formula, symmetry, system, functional, remark, result, observed
Mg3S2Se, P63mc, -, DFT-HSE06, -, "theoretical direct gap Eg,dir 3.932 eV", -
NaAlSe₂, "I4̄2d, tetragonal", uniaxial strain ∥ [110]: -1.6%, DFT-HSE06, -, "theoretical direct gap Eg,dir 3.725 eV; directionally averaged hole effective mass (harmonic mean) 0.621 m₀; energy relative to the unstrained structure 0.425 meV atom⁻¹; uniaxial tensile stress (negative in compression) -0.324 GPa", -
CsCdCoH6, P312, at 9 GPa, DD-r²SCANH, "doubtful: the k-points may have missed a band edge, or a crossing of bands", theoretical band gap 4.10 eV, -
Cs₂PbZn₂S₄, "C2/m, monoclinic", "(001) biaxial strain, ε = -0.8%", revPBE0, -, optical absorption threshold at 10 per micron 4.489 eV; reflectance R at λ = 589 nm 15.43 %; index of refraction at 589 nm 2.294; extinction coefficient k at 589 nm 0.000; index of refraction at 193 nm 2.319; extinction coefficient k at 193 nm 1.522, -
Pb₂Se₃, "R3̄c, rhombohedral", "(0001) biaxial strain, ε = +1%", DFT-HSE06, -, theoretical band gap 0.00 eV, -
CuSi, F-43m, -, OFR2, -, electronic density of states near the Fermi level (within about 0.2 eV) 0.612 states/eV per atom; Fermi velocity averaged over the Fermi surface 8.826 10⁵ m/s; E − E(Immm) 588.3 meV atom⁻¹, -
Xe, Im-3m, -, HSE06+D3, -, average volume per atom 73.0 Å^3/atom, -
ordered AgAl₀.₇₅Ga₀.₂₅Te₂, "Cm, monoclinic", uniaxial strain ∥ [001]: -1.5%, DFT-PBEsol, -, electronic density of states near the Fermi level (within about 0.4 eV) 0.104 states/eV per atom; energy relative to the unstrained structure 1.010 meV atom⁻¹; uniaxial tensile stress (negative in compression) -0.698 GPa, -
BiAs5Se6Te3, P3m1, -, HSE06+D3, -, cell length a 3.900 Å; unit-cell parameter c 28.68 Å; calculated density 6.333 g/cm3; ⟨dNN⟩ 2.717 Å, -
cobalt phosphosulfide, "Pmn2₁, orthorhombic", -, DFT-HSE06, -, formation energy from the elements -0.61 eV per atom, -
titanium monosulfide, "P6₃/mmc, hexagonal", -, SevenNet-0 (machine-learned potential), -, C44 113.7 GPa; Poisson's ratio (Hill) 0.257; vL (polycrystal) 7.212 km s⁻¹; polycrystalline shear wave velocity 4.126 km s⁻¹; Debye temperature derived from elastic moduli 554.5 K, -
MgLaYAl, "P4̄3m, cubic", -, vdW-DF2, -, average volume per atom 28.4 Å^3/atom, -
In₂Sn₃S₃Te₃, "R3m, rhombohedral", -, rVV10, -, average volume per atom 29.1 Å^3/atom, -
Cu₂ZnPbS₄, "Ama2, orthorhombic", -, SCAN+rVV10, -, electronic density of states near the Fermi level (within about 0.4 eV) 0.367 states/eV per atom, -
alpha-As2Te3, C2/m, +2% uniaxial strain along [001], MVS, -, theoretical band gap 0.79 eV, "unstrained As2Te3 (monoclinic, C2/m): band gap = 1.0 eV (0 K)"
σ-Ta₂Al, "P4₂/mnm, tetragonal", "(001) biaxial strain, ε = -1.2%", EAM (force field), -, average volume per atom 17.9 Å^3/atom, -